## wurtzite ZnSe
HSE06 results
theoretical electronic band gap: 2.46 eV
measured: band gap 2.8 eV (wurtzite, 300 K, direct)

## MnCrF4 (I41md)
r2SCAN+U results
average volume per atom: 13.4 Å³/atom

## LuOF (R-3m)
HSE06+D3 results
magnetic moment: 0.00 μB per atom

## cubic IrSi2 (Fm-3m, #225)
r²SCAN results
shear modulus of elasticity: 28 GPa
Young's modulus of elasticity: 81 GPa